RuRhCo (space group P3m1, #156), Pd_Rh, 1 in 9; BEEF-vdW (remark: doubtful: it includes the strain energy of another functional's geometry); ΔE_sub: 0.28 eV
Ir4Rh (space group C2/m), Pd substituting for Rh, 1 in 6; HSE06 (remark: doubtful: it includes the strain energy of another functional's geometry); ΔE_sub: 0.60 eV
HfTa₂Nb₃N₆ (space group P6̄m2, #187), O_N (next to 6 Nb), 1 in 24; HSE06; ΔE_sub: -0.70 eV
Pd₉In₂Sb (space group P4/mmm, #123), Ag_In, 1 in 8; PBEsol (remark: doubtful); ΔE_sub: 1.95 eV
rock-salt CdSe, Co_Cd, 1 in 16; r²SCAN; ΔE_sub: 1.93 eV
BaSrHgSn (space group F-43m), Bi substituting for Sn, 1 in 8; PBEsol; ΔE_sub: -0.38 eV
TaP (space group I4₁md, #109), N_P, 1 in 18; r²SCAN; ΔE_sub: 1.23 eV
Hf3Si2 (space group P4/mbm), Ni substituting for Si, 1 in 12; HSE06; ΔE_sub: 1.78 eV
ScAuZnIn (space group F-43m), Cu substituting for Zn, 1 in 8; HSE06 (remark: doubtful: it includes the strain energy of another functional's geometry); ΔE_sub: -0.30 eV
Sn₃Si₃N₈ (space group C2, #5), Ga_Si (site 2 of 2), 1 in 6; PBEsol; ΔE_sub: 2.22 eV
D03 Fe₃Ge, Mo_Fe (next to 4 Fe and 4 Ge), 1 in 24; MACE-MPA-0 (machine-learned potential); ΔE_sub: 0.67 eV
4H-BaRuO3 (space group P63/mmc), Cs substituting for Ba (site 1 of 2), 1 in 8; r²SCAN (remark: doubtful: two programs disagree under PBEsol); ΔE_sub: 3.76 eV
LiNbO3-type ZnTiO₃ (space group R3c, #161), Pb_Zn, 1 in 8; rev-vdW-DF2 (remark: doubtful: it includes the strain energy of another functional's geometry); ΔE_sub: 1.94 eV
PdAl2 (space group Fm-3m), Li substituting for Al, 1 in 32; r²SCAN+D3(BJ)-ATM+SOC (remark: doubtful); ΔE_sub: 0.88 eV
Cd₄Hg₂S₅Se (space group P3m1, #156), Bi_Hg (next to 1 S and 3 Se), 1 in 6; rSCAN (remark: doubtful: it includes the strain energy of another functional's geometry); ΔE_sub: 1.03 eV
ferroelectric LiNbO₃, Lu_Nb, 1 in 8; r²SCAN+rVV10 (remark: doubtful: it includes the strain energy of another functional's geometry); ΔE_sub: 3.67 eV
SrCu₂O₂ (space group I4₁/amd, #141), P_O, 1 in 20; r²SCAN+rVV10 (remark: doubtful: it includes the strain energy of another functional's geometry); ΔE_sub: 3.96 eV
HfVS₂Te₂ (space group P2/m, #10), Sb_Te, 1 in 8; r²SCAN (remark: doubtful: it includes the strain energy of another functional's geometry); ΔE_sub: 1.24 eV
Cs₂CaI₄ (space group I4/mmm, #139), Se_I (2-fold site), 1 in 20; HSE06 (remark: doubtful: it includes the strain energy of another functional's geometry); ΔE_sub: 2.17 eV
Al₂GeSe (space group I4̄2d, #122), S_Se, 1 in 10; SCAN+rVV10 (remark: doubtful: it includes the strain energy of another functional's geometry); ΔE_sub: -0.41 eV
Y₂TaNbO₈ (space group Cm, #8), vanadium substituting for Ta, 1 in 4; r²SCAN+rVV10; ΔE_sub: 2.49 eV
Ca2NiWO6 (space group P21/c), Mn substituting for Ni, 1 in 4; HSE06; ΔE_sub: -0.85 eV
GeAs₂Te₄ (space group R3̄m, #166), Rh_Te (3-fold site), 1 in 16; PET-OMat-S (machine-learned potential) (remark: doubtful: it includes the strain energy of another functional's geometry); ΔE_sub: 0.10 eV
Si₈C₇Ge (space group Pmm2, #25), N_C (site 2 of 5), 1 in 14; MACE-MPA-0 (machine-learned potential); ΔE_sub: -0.76 eV
AlB2-type MgB2 (space group P6/mmm), Y substituting for Mg, 1 in 8; N12; ΔE_sub: -1.45 eV
NaAg₂Cl₃ (space group I4/mmm, #139), Se_Cl (next to 5 Ag and 1 Na), 1 in 15; HSE06; ΔE_sub: 2.18 eV
Hf₂Zr₂CN (space group Cmmm, #65), Se_N, 1 in 4; SevenNet-l3i5 (machine-learned potential); ΔE_sub: 2.43 eV
TaPtCuZn (space group F4̄3m, #216), Ni_Pt, 1 in 8; PET-OMat-S (machine-learned potential); ΔE_sub: 0.86 eV
Hf3Au2Al (space group Fd-3m), Ag substituting for Au, 1 in 8; HSE06 (remark: doubtful: it includes the strain energy of another functional's geometry); ΔE_sub: 1.06 eV
CaY₂Cu₂Al₇ (space group R3̄m, #166), Ga_Al (6-fold site), 1 in 28; HSE06; ΔE_sub: -0.04 eV
In7GaTe4Se4 (space group Pm), Bi substituting for Te (site 1 of 4), 1 in 8; r²SCAN+D3(BJ); ΔE_sub: 1.54 eV
Pb₄SnSSe₄ (space group R3m, #160), Cl_S, 1 in 4; r²SCAN; ΔE_sub: -0.23 eV